formula & symmetry & case & functional & Bader charge on a single O atom at 1.4 Å from the defect centre [e] & Bader charge on a single O atom at 2.1 Å from the defect centre [e] & mean Bader charge per atom for 2 O atoms lying 2.2 Å from the defect center [e] & Bader charge on a single O atom at 3.0 Å from the defect centre [e] & mean Bader charge per atom for 3 In atoms lying 3.2 Å from the defect center [e] & mean Bader charge per atom for 2 Zn atoms lying 3.3 Å from the defect center [e] \\
\hline
IGZO & P2/m & H$_\text{i}$-V$_\text{Zn}$, host with row-type Ga–Zn order, defect in charge state q = -1 & r2SCAN meta-GGA & -1.33 & -1.29 & -1.28 & -1.29 & 1.94 & 1.33 \\